compound, symmetry, case, theory, remark, result
titanium monosilicide, #62, "Au dissolved, rich limits set by the pure elements or spontaneous vacancies, ignoring other compounds", PBEsol on r2SCAN geometries, the same calculation in r2SCAN missed its lab check, "equilibrium Ea for Ti-vacancy-assisted diffusion from the ground-state site, Ti-rich 9.56 eV; equilibrium activation energy Q for diffusion via Si vacancies in the Ti-rich limit, measured from its lowest-energy site 4.24 eV; equilibrium activation energy Q for diffusion via Ti vacancies in the Si-rich limit, measured from its lowest-energy site 4.55 eV; equilibrium Ea for Si-vacancy-assisted diffusion from the ground-state site, Si-rich 6.06 eV"
titanium carbide, #225, "Bi dissolved, rich limits set by the pure elements or spontaneous vacancies, ignoring other compounds", optB86b-vdW on r2SCAN geometries, the same calculation in r2SCAN missed its lab check; this route is in doubt, "equilibrium Ea for Ti-vacancy-assisted diffusion from the ground-state site, Ti-rich 8.88 eV; equilibrium activation energy Q for diffusion via Ti vacancies in the C-rich limit, measured from its lowest-energy site 6.64 eV"
Ti2N, P42/mnm, "dissolved K, rich limits set by the pure elements or spontaneous vacancies, ignoring other compounds", RPBE on r2SCAN geometries, the same calculation in r2SCAN missed its lab check; this route is in doubt, "equilibrium Ea for Ti-vacancy-assisted diffusion from the ground-state site, Ti-rich 5.01 eV; equilibrium activation energy Q for diffusion via Ti vacancies in the N-rich limit, measured from its lowest-energy site 3.23 eV"
TiB2, P6/mmm, "dissolved Mn, rich limits set by the pure elements or spontaneous vacancies, ignoring other compounds", optB86b-vdW on r2SCAN geometries, the same calculation in r2SCAN missed its lab check; may not be converged with the cell's size; this route is in doubt, "equilibrium Ea for Ti-vacancy-assisted diffusion from the ground-state site, Ti-rich 10.45 eV; equilibrium activation energy Q for diffusion via Ti vacancies in the B-rich limit, measured from its lowest-energy site 7.16 eV"
pentatitanium trisilicide, #193, "Ga dissolved, rich limits set by the pure elements or spontaneous vacancies, ignoring other compounds", r2SCAN, this method missed its lab check; this route is in doubt, "equilibrium Ea for Ti-vacancy-assisted diffusion from the ground-state site, Ti-rich 8.30 eV; equilibrium activation energy Q for diffusion via Ti vacancies in the Si-rich limit, measured from its lowest-energy site 3.82 eV"